First-principles data

BiCoO3 (space group Pnma), (100) surface, 10.9 Å film
functional: PBEsol
surface energy: 0.91 J/m²

BaSr3Ti4O12 (space group P4/mmm, #123), substitutional potassium impurity at the strontium site (site 1 of 2), 1 out of 6
functional: HSE06
substitution energy: 5.49 eV

Ta3GaC (space group Cmcm, #63)
functional: r2SCAN
lattice constant a: 3.234 Å
lattice constant b: 10.78 Å
lattice constant c: 8.362 Å

LaFeCoB2 (space group I-4m2)
functional: HSEsol
calculated band gap: 0.00 eV

AgAl7 (space group Fm-3m), Pd substituting for Ag, 1 in 4
functional: r2SCAN
density of states within about 0.4 eV of the Fermi level: 0.336 states/eV per atom

LaRh2NiGa4 (space group R-3m, #166)
functional: BEEF-vdW
density of states within about 0.2 eV of the Fermi level: 0.493 states/eV per atom

Y2Pd2Cu3 (space group C2/m, #12)
functional: PBEsol
formation energy: -0.50 eV per atom

RhCoNi4Al6 (space group Pmm2, #25)
functional: LDA
density of states within about 0.4 eV of the Fermi level: 0.520 states/eV per atom
largest spin moment on one atom: 0.020 μB

(11-20) BaCuSi surface (space group P-6m2, #187), film thickness 8.2 Å
functional: PBEsol
density of states within about 0.2 eV of the Fermi level: 0.789 states/eV per atom

GdTi15C16 (space group Im-3m, #229)
functional: PBEsol
density of states within about 0.4 eV of the Fermi level: 0.177 states/eV per atom
spin polarisation near the Fermi level: 0.80 %
largest spin moment on one atom: 6.712 μB

Zr2TiS3Se3, substitutional scandium impurity at the zirconium site (next to 3 S and 3 Se) in a sheet, 1 out of 6
functional: r2SCAN
lattice constant a: 3.650 Å
lattice constant b: 18.99 Å
height between the outermost atoms: 3.261 Å
mean distance from the doped site to its 6 nearest neighbours: 2.627 Å
change in area per atom: -1.081 %

Li6TaNb4VCo6Al6 (space group P1, #1)
functional: PET-OMat-S (machine-learned potential)
formation energy: -0.17 eV per atom

Ag2ZnSnO4 (space group Pc, #7)
functional: HSE06
calculated band gap: 1.29 eV

Zr4FeAg, (110)-oriented film, ~9 Å thick, outermost Zr replaced by Ti
functional: PBEsol
mean distance to the nearest neighbour: 2.570 Å
height between the outermost atoms: 7.883 Å
distance from a replaced site to the nearest atom of the rest of the film: 2.229 Å

PtPd9Bi2 (space group P4/mmm, #123), substitutional nickel impurity at the palladium site (site 2 of 4), 1 out of 18
functional: HSE06
density of states within about 0.4 eV of the Fermi level: 0.543 states/eV per atom

Ti3Pd3Ge2Si, (10-10)-oriented film, ~11 Å thick, indexed on the ordered crystal's axes, outermost Ge replaced by Pt
functional: PBEsol
mean distance to the nearest neighbour: 2.500 Å
height between the outermost atoms: 9.753 Å
distance from a replaced site to the nearest atom of the rest of the film: 2.496 Å

Au2Cu3InSn6 (space group R-3, #148), neutral antisite gold on the copper sublattice (next to 1 Au, 1 In and 6 Sn), relative to the pure elements, supercell of 24 atoms
functional: optPBE-vdW
remark: doubtful: it includes the strain energy of another functional's geometry
formation energy: 0.01 eV

MgPt6Pd (space group Fm-3m, #225), neutral interstitial hydrogen atom, 32-site supercell
functional: rev-vdW-DF2
density of states within about 0.4 eV of the Fermi level: 0.940 states/eV per atom

(11-20) ScTe surface (space group P63/mmc, #194), film thickness 10.2 Å
functional: PBEsol
work function: 3.37 eV

W2Se3Te (space group P-6m2), neutral Se interstitial, 48-atom cell, from the pure elements
functional: HSE06
remark: doubtful: it includes the strain energy of another functional's geometry
formation energy: 1.66 eV

(11-20) SnGe3S2Se2 surface (space group R3m, #160), film thickness 3.9 Å
functional: r2SCAN
electron affinity: 3.80 eV

La2Sc2Bi2P (space group I4/mmm)
functional: r2SCAN
lattice constant a: 4.894 Å
lattice constant c: 16.86 Å
density: 6.715 g/cm³
mean distance to the nearest neighbour: 2.800 Å
shortest distance between two atoms: 2.447 Å

(010) AuCuF6 surface (space group P21/c, #14), film thickness 13.8 Å
functional: HISS
remark: doubtful: it includes the strain energy of another functional's geometry
surface energy: 0.00 J/m²

SbSe2 (space group C2/m)
functional: LDA
calculated band gap: 0.61 eV

(10-10) Y3Sb2Te surface (space group P-3m1, #164), film thickness 11.2 Å
functional: r2SCAN
mean distance to the nearest neighbour: 2.977 Å
distance between the film's outermost nuclei: 10.29 Å
shortest distance between two atoms: 2.867 Å

WMoS3Se (space group Cm, #8), 2D sheet, 5L
functional: rVV10
calculated band gap: 0.00 eV

Y2RhSn (space group P21/m), (010) surface, 7.7 Å film
functional: r2SCAN
calculated band gap: 0.00 eV

(010) YHOSe surface (space group P21/m, #11), film thickness 9.9 Å
functional: HSE06
ionization energy: 5.41 eV

(11-20) KCuTe surface (space group P-6m2, #187), film thickness 11.0 Å
functional: r2SCAN
ionization energy: 3.95 eV

K3ZnF6 (space group I4/m, #87), neutral native fluorine interstitial, 30-site supercell
functional: PBEsol
density of states within about 0.4 eV of the Fermi level: 0.567 states/eV per atom

(110) Ti3Pt5 surface (space group P4/mmm, #123), film thickness 7.0 Å
functional: SevenNet-0 (machine-learned potential)
surface energy: 1.05 J/m²

TiCo3 (space group I4/mmm)
functional: WC
magnetic moment: 0.74 μB per atom